DFT results

Formula  Symmetry  Theory  ΔEf [eV/atom]
hexagonal LiNd₃S₃Se₄Si  P6₃  r2SCAN+rVV10  -1.8
rhombohedral ISTl₃  R3c  r2SCAN+rVV10  -0.4